## interstitial O atom in the vicinity of the a-Al2O3/a-InGa3Zn2O8 interface, 0.2 Å into the amorphous InGa3Zn2O8 from interface 1, bonded to 1 O at charge +2, bonded to 2 Ga + 2 Zn at charge -2
HSE06 hybrid DFT results
remark: one site in one model; includes a wider rearrangement of the stack; this method missed its lab check
transition level above valence band of amorphous InGa3Zn2O8 (+2/+1): 1.16 eV
transition level below conduction band of amorphous InGa3Zn2O8 (+2/+1): 1.70 eV
transition level above valence band of amorphous Al2O3 (+2/+1): 0.90 eV
transition level below conduction band of amorphous Al2O3 (+2/+1): 4.54 eV

## Ni2Al3 (P-3m1), interstitial P, P takes a site of Al and pushes that atom out, under 1 bar of P2, if no compound forms
r²SCAN+rVV10 on rescaled r²SCAN geometries results
remark: not checked against measurements; beyond the dilute limit, so only a formal value
log10 of the solubility in P atoms per host atom (100 °C): -0.7